When AuRh₃La₂ in R-3m is calculated with MACE-MPA-0 (machine-learned potential), the formation enthalpy is -0.7 eV atom⁻¹.

When In₄PTe₃ in Pm-3m is calculated with HSE06 (remark: doubtful: it includes the strain energy of another functional's geometry), the formation enthalpy is -0.2 eV atom⁻¹.